DFT results

Mg2Ga (space group R32), neutral B_i defect, 24-atom supercell by GGA-PBEsol -> density of states N(E) averaged over approximately EF ± 0.4 eV 0.381 states/eV per atom
LuPt5P (space group P4/mmm) by r²SCAN -> density of states N(E) averaged over approximately EF ± 0.4 eV 0.235 states/eV per atom
ZrNbSb (space group I4/mmm), neutral V_Sb defect, 30-atom supercell by HSE -> density of states N(E) averaged over approximately EF ± 0.4 eV 0.473 states/eV per atom
SnPt2STe3Se2 (space group Cm) by HSE03 -> density of states N(E) averaged over approximately EF ± 0.4 eV 0.156 states/eV per atom
Mg2AgGa8 (space group P4/mmm), neutral Ag_Ga defect (site 2 of 3), 33-atom supercell by r2SCAN+SOC -> density of states N(E) averaged over approximately EF ± 0.4 eV 0.334 states/eV per atom
Pd5Au3 (space group Cmmm) by HSE -> density of states N(E) averaged over approximately EF ± 0.4 eV 0.668 states/eV per atom, GH 41.39 GPa, Young's modulus (Voigt–Reuss–Hill average) 114.5 GPa, Poisson's ratio (Voigt–Reuss–Hill average) 0.383, vL (polycrystal) 3.860 km/s, transverse sound velocity vt of the polycrystalline aggregate 1.679 km/s
Ir4Ni (space group R-3m), Ag_Ni defect, substituted fraction x = 1/7 by GGA-PBEsol -> density of states N(E) averaged over approximately EF ± 0.4 eV 1.119 states/eV per atom
CaIr4Si2 (space group P4_2/mnm) by WC -> density of states N(E) averaged over approximately EF ± 0.4 eV 0.662 states/eV per atom
Co7Cu (space group Fm-3m), Ag_Cu defect, substituted fraction x = 1/4 by r²SCAN -> density of states N(E) averaged over approximately EF ± 0.4 eV 0.898 states/eV per atom, degree of spin polarisation around EF -71.01 %, net spin magnetisation per cell 51.57 μ_B, highest spin magnetic moment among all atomic sites 1.948 μ_B
UAgCu4 (space group F-43m), In_Ag defect, with 25% indium by GGA-PBEsol (remark: not the ground state) -> density of states N(E) averaged over approximately EF ± 0.4 eV 1.321 states/eV per atom, degree of spin polarisation around EF 74.83 %, net spin magnetisation per cell 6.744 μ_B, highest spin magnetic moment among all atomic sites 1.650 μ_B
A15 V3Al, Ti_Al defect, substituted fraction x = 1/8 by r²SCAN -> density of states N(E) averaged over approximately EF ± 0.4 eV 1.192 states/eV per atom, degree of spin polarisation around EF -10.62 %, highest spin magnetic moment among all atomic sites 0.416 μ_B
A15 V3Pd, Mo_V defect, with 4.17% molybdenum by GGA-PBEsol -> density of states N(E) averaged over approximately EF ± 0.4 eV 1.326 states/eV per atom